{"formula": "In3Pd2", "sg": "P-3m1, no. 164", "xc": "SCAN+rVV10", "theoretical VBM–CBM gap [eV]": 0.0}
{"formula": "(10-11) CaLi4Sb2 surface", "sg": "R-3m, no. 166", "case": "7.9 Å film", "xc": "r2SCAN", "E_vac − E_CBM [eV]": 1.5}
{"formula": "(110) ordered TaW0.5Mo0.5 surface", "sg": "P4mm, no. 99", "case": "9.0 Å film", "xc": "v2-sregTM", "theoretical VBM–CBM gap [eV]": 0.0}
{"formula": "(010) Rb2P2MnS6 surface", "sg": "P2_1/c, no. 14", "case": "18.3 Å film", "xc": "LDA", "E_vac − E_CBM [eV]": 3.0}
{"formula": "Ag2RhZr", "sg": "I4/mmm, no. 139", "xc": "SevenNet-0 (machine-learned potential)", "remark": "without LO-TO splitting", "maximum zone-center phonon frequency (no LO-TO splitting) [1/cm]": 203}
{"formula": "SnPbSi4CGe5", "sg": "R3", "xc": "r2SCAN", "ΔEf [eV per atom]": 0.3}
{"formula": "(10-10) Mg2BaLi2Si2 surface", "sg": "R-3m, no. 166", "case": "3.9 Å film", "xc": "PBEsol", "⟨dNN⟩ [Å]": 2.615, "film thickness measured between the outermost atomic centers [Å]": 5.140, "minimum distance between any two atoms [Å]": 2.340}
{"formula": "CaLa4Te5", "sg": "I4/mmm", "xc": "PET-MAD-S 1.6 (machine-learned potential)", "lowest zone-centre optic mode frequency (negative when imaginary) [1/cm]": 21.31}
{"formula": "Ti4P3", "sg": "I-43d", "xc": "HSE06", "DOS near EF (about ±0.4 eV) [states/eV per atom]": 0.525}
{"formula": "γ-ZrH", "sg": "P42/mmc", "case": "Hf substituting for Zr, 6.25% Hf", "xc": "PBEsol", "DOS near EF (about ±0.4 eV) [states/eV per atom]": 0.548}
{"formula": "MgCaN12", "sg": "F222, no. 22", "xc": "WC", "remark": "doubtful", "mh* (harmonic average over directions) [m_e]": 2.984}
{"formula": "VNi2Al3", "sg": "P4/mmm", "xc": "HSE06", "DOS near EF (about ±0.4 eV) [states/eV per atom]": 0.295}